Simulation summary

| compound | symmetry | system | theory | formation energy per atom [eV/atom] |
|---|---|---|---|---|
| CaLaCu2O4 | I-42m | - | PBE | -1.96 |
| LaCdSn | P63/mmc | - | r2SCAN | -0.65 |
| Tl₃OI | R3̄ | - | r2SCAN+rVV10 | -0.54 |
| B2 strontium telluride | - | - | r2SCAN+rVV10 | -1.79 |
| Rb3NiO3 | Amm2 | - | r2SCAN | -1.25 |
| Pb₆Tl₂Rh₉Na₂ | P6/mmm | - | r2SCAN | -0.13 |
| CuCsF₄ | I4/mcm | no spin | r2SCAN | -2.14 |
| ZnB2P2S | Cc | - | r2SCANh | -0.40 |
| ZnRh₂Ta | Fm3̄m | - | r2SCAN | -0.60 |
| CoReTa₂ | Fm3̄m | no spin | r2SCAN | -0.17 |
| FeLaKO₃Br | P4/nmm | - | r2SCAN+U+rVV10 | -2.38 |
| tin thiohypodiphosphate | Cmc2₁ | - | r2SCAN+rVV10 | -0.39 |